Simulation summary

## orthorhombic NbFeB₂ (space group Amm2, orthorhombic)
PBEsol results
ΔE_f: -0.52 eV atom⁻¹

## orthorhombic LiCoBr₂F (space group Ibam, orthorhombic)
r²SCAN+U results
V/N: 22.7 Å^3/atom